DFT results

Compound  Symmetry  Case  Method  Ionisation energy [eV]  measured
trigonal chromium(III) sulfide  -  (21̄1̄4) surface plane  r2SCAN meta-GGA  5.63  -
silver zinc tin sulfide  I4̄2m, tetragonal  (001) surface plane  r2SCAN meta-GGA  5.29  -
Ba2SiSe4  P21/m  (10-1) surface  r2SCAN meta-GGA  4.38  -
BiSb₃S₆  P2₁/m, monoclinic  (001) surface plane  r²SCAN+rVV10  6.09  -
CsK₂Ag₃As₂  R3̄m, rhombohedral  (0001) surface plane  r²SCAN+rVV10  2.36  -
KLi2BO3  Pnma  (010) surface  r²SCAN+rVV10  4.89  -
RbMg4P3  P4/mmm  (001) surface  r²SCAN+rVV10  2.74  -
chromium sulfide chloride  Pmmn, orthorhombic  (001) surface plane  r²SCAN+rVV10  6.80  -
Sr₂Fe₃O₈  P1̄, triclinic  (112) surface plane  r2SCAN meta-GGA  5.68  -
Ga₂AsP  P4̄m2, tetragonal  (114) surface plane  r2SCAN meta-GGA  5.34  -
cadmium selenide  P3₂21, trigonal  (011̄2) surface plane  r²SCAN+rVV10  5.91  CdSe (phase not stated): ionisation energy = 6.62 eV (photothreshold)
ZnInGeAs₃  I4̄2d, tetragonal  (110) surface plane  r2SCAN meta-GGA  5.08  -
MgHg₂Se₃  Imm2, orthorhombic  (010) surface plane  r²SCAN+rVV10  6.05  -
Ta3O7F  Cmmm  (310) surface  r2SCAN meta-GGA  6.97  -
ZnAl₂GeN₄  Pmn2₁, orthorhombic  (010) surface plane  r2SCAN meta-GGA  5.47  -
distrontium cerate  Pbam, orthorhombic  (111) surface plane  r2SCAN meta-GGA  4.25  -
Ga₄SiSb₂Te  I4̄2m, tetragonal  (102) surface plane  r²SCAN+rVV10  4.86  -
double perovskite strontium magnesium tungstate  I4/m, tetragonal  (100) surface plane  r2SCAN meta-GGA  5.99  -
MgCd₂Se₃  Imm2, orthorhombic  (010) surface plane  r²SCAN+rVV10  6.31  -
B1 calcium polonide  -  (100) surface plane  r2SCAN meta-GGA  4.67  -
Sr3GeBr2  C2/m  (001) surface  r2SCAN meta-GGA  3.20  -
Li2MgGeTe4  I-42m  (101) surface  r2SCAN meta-GGA  5.45  -
Y₂GeCl₂  R3̄m, rhombohedral  (0001) surface plane  r²SCAN+D4  4.42  -
RbLiO  Pnma  (001) surface  r²SCAN+rVV10  2.05  -